Calculations on Ca2Cu3 in Cmce, No. 64 with DFT (r2SCAN) yield a ΔHf of -0.10 eV atom⁻¹.

With DFT (r2SCAN), we obtain for Ag3Zn2Al6 in R-3m a ΔHf of 0.01 eV atom⁻¹.

With r²SCAN+U, we obtain for Li6CoBr6Cl2 in R-3m a ΔHf of -1.60 eV atom⁻¹.

With DFT (r2SCAN), we obtain for Hf6FeRh5 in Cmmm, No. 65 a ΔHf of -0.77 eV atom⁻¹.

With DFT (r2SCAN), we obtain for Fe2MnAl in P4/mmm, No. 123 a ΔHf of -0.05 eV atom⁻¹.

Calculations on Zr4Ga3Ge in Pmm2 with DFT (r2SCAN) yield a ΔHf of -0.79 eV atom⁻¹.

With r²SCAN+U, we obtain for K2UBr4F2 in C2/m, No. 12 a ΔHf of -2.43 eV atom⁻¹.

With DFT (r2SCAN), we obtain for Ti5Pd in P4/mmm, No. 123 a ΔHf of -0.17 eV atom⁻¹.